r2SCAN+rVV10 gives an F atom (bonded to 2 Hf of the surface) of reacted F2 (split into 2 × F (on Hf)) on amorphous HfO2 with 6.7 OH groups/nm² (adsorbate coverage of 0.84 per nm²) (remark: one small patch, and a learned potential made the glass; other products may be lower) a min. F-Hf bond length (to surface) of 2.14 Å, a length of the longest bond from fluorine to surface hafnium of 2.18 Å and a height above the topmost non-hydrogen atom of the adsorbate-free surface of -1.6 Å.